First-principles data

rev-vdW-DF2 run on the reaction SiH3OH* → SiH3* + OH* on Ru(0001) (remark: this method missed its lab check; it probably has a faster way to split; only an estimate, as no saddle converged; a reactant or product has no intact minimum) finished: TS energy vs. gas-phase reactant = -1.75 eV
RPBE//rev-vdW-DF2 run on the reaction AlH2(Me-amd)* → AlH2* + Me-amd* on Al/Ir-terminated IrAl(110), Me-amd: N,N'-dimethylacetamidinate (remark: the barrier may be far too high, as the path may not begin at the reactant's lowest pose; DFT didn't follow the whole path) finished: TS energy vs. gas-phase reactant = -0.65 eV
rev-vdW-DF2 run on the reaction SiF2* → SiF* + F* on Si-terminated C54-TiSi2(111) precovered with 17.6 Si per nm², 1.36 nm² cell (remark: this method missed its lab check on clean surfaces' barriers; the layer has a lower arrangement that the search missed; the barrier may be far too high, as the path may not begin at the reactant's lowest pose; the surface itself rearranges; the layer rearranges into a lower form than its reference; the search may have missed a lower arrangement of the layer) finished: TS energy vs. gas-phase reactant = -1.03 eV, TS energy shift, covered minus clean surface, gas-referenced = -0.25 eV
r2SCAN+rVV10//rev-vdW-DF2 run on the reaction N2H4* → NH2NH* + H* on Mo(110) precovered with 3.6 Br per nm², 1.12 nm² cell (remark: the same calculation in rev-vdW-DF2 missed its lab check on clean surfaces' barriers; any barrier to entering the layer is left out) finished: TS energy vs. gas-phase reactant = -1.21 eV
rev-vdW-DF2 run on reaction SiH3N(CH3)2* → N(CH3)2* + SiH3* on Si-terminated tetragonal MoSi2(112) precovered with 12.1 O per nm², slab cell with a surface area of 1.24 nm² (remark: this method missed its lab check on clean surfaces' barriers; the layer has a lower arrangement that the search missed; the surface itself rearranges; may include a further rebuilding of the surface; any barrier to entering the layer is left out) finished: TS energy vs. gas-phase reactant = -0.14 eV
RPBE//rev-vdW-DF2 run on H elimination from adsorbed cyclo[C(CH₂CH₃)(SiH₃)CHCHCHCH] to adsorbed cyclo[C(CH₂CH₃)(SiH₂)CHCHCHCH] plus adsorbed H on the Si-terminated NiSi₂(111) surface finished: TS energy vs. gas-phase reactant = 1.14 eV
r2SCAN+rVV10//rev-vdW-DF2 run on elementary step Al(C₂H₅)₃* → Al(C₂H₅)₂* + C₂H₅* over the Al termination of θ-CuAl₂(001) in the presence of 1.1 preadsorbed acac ligands per nm², 1.83 nm² cell, acac: acetylacetonate (remark: the same calculation in rev-vdW-DF2 missed its lab check on clean surfaces' barriers) finished: TS energy vs. gas-phase reactant = -1.22 eV
optB88-vdW//rev-vdW-DF2 run on the reaction SiH3OC(CF3)(CHC(CF3)(O))* → hfac* + SiH3* on Rh(111), hfac: hexafluoroacetylacetonate (remark: the same calculation in rev-vdW-DF2 missed its lab check; it probably has a faster way to split; only an estimate, as no saddle converged; a reactant or product has no intact minimum) finished: TS energy vs. gas-phase reactant = -0.52 eV
RPBE//rev-vdW-DF2 run on cleavage of iodine from surface-bound SiH₃I, with SiH₃ and I both staying adsorbed, on TaSi₂(101̄2) terminated by silicon (remark: it probably has a faster way to split; the saddle is mainly another motion than the bond's breaking) finished: TS energy vs. gas-phase reactant = 0.50 eV
optB88-vdW//rev-vdW-DF2 run on dissociation of adsorbed SiI₂ into adsorbed SiI and an adsorbed I atom on Ni-terminated δ-Ni₂Si(100) (axes b < a < c) (remark: the same calculation in rev-vdW-DF2 missed its lab check; the saddle has no imaginary mode on a rigid slab) finished: TS energy vs. gas-phase reactant = -3.45 eV
rev-vdW-DF2 run on reaction Al(CH3CH(CH2)CH3)3* → Al(CH3CH(CH2)CH3)2* + CH3CH(CH2)CH3* on Al/Ni-terminated NiAl(110) precovered with 3.0 (Cp) per nm², slab cell with a surface area of 1.64 nm² (remark: this method missed its lab check on clean surfaces' barriers; the barrier may be too high, as the path starts above the reactants' lowest state; the saddle has no imaginary mode on a rigid slab) finished: TS energy vs. gas-phase reactant = 0.75 eV
RPBE//rev-vdW-DF2 run on SiHF₃(ads) → SiHF₂(ads) + F(ads) on Si-terminated IrSi(011) (axes b < a < c) (remark: the path may rise further; only an estimate, as no saddle converged; further bonds break past the saddle) finished: TS energy vs. gas-phase reactant = 0.46 eV